Calculated properties

crystal	symmetry	system	theory	highest local vibrational mode (LVM) frequency with only this atom allowed to move [cm⁻¹]	middle principal Einstein frequency of the atom with the rest of the lattice held fixed [cm⁻¹]	ν̃_E (softest axis, all other atoms fixed) [cm⁻¹]
wurtzite AlN	P63mc	Y on Al's site next to interstitial H, charge +1, Cs symmetry, atom: the defect's H, with 1 N as neighbours	DFT-r2SCAN	3246	979	903
wurtzite GaN	P63mc	B on Ga's site next to Sn on Ga's site, charge +1, C1 symmetry, atom: the defect's B, with 4 N as neighbours	DFT-r2SCAN	660	620	592